DFT results

## β-Si<sub>3</sub>N<sub>4</sub> (0001) facet functionalized with NH<sub>2</sub> at 6.0/nm² and NH at 6.0/nm², C atom (in C13H17HfO; bonded to 3 H and C; one of 2 alike) of the adsorbed product of the step N-H* + Hf(MeCp)2Me(OMe) → N-Hf(MeCp)2(OMe)* + CH4, 0.67 nm⁻² coverage
r²SCAN ΔSCF on r²SCAN+rVV10 geometries results
remark: not checked against measurements; the product may have lower forms
initial-state part of the C 1s shift (relative to C bonded to 3 H and C in gaseous Hf(MeCp)2Me(OMe)): -0.02 eV

## α-cristobalite SiO2(101) with 4.9 single silanols per nm², C atom (bonded to H and 2 C; one of 4 alike) of intact adsorbed ScCp3, coverage 0.61 per nm²
r²SCAN ΔSCF on r²SCAN+rVV10 geometries results
remark: not checked against measurements; partly dissociated, with a bond stretched by over 18%
initial-state part of the C 1s shift (relative to C bonded to H, 2 C and Sc in gaseous ScCp3): -0.54 eV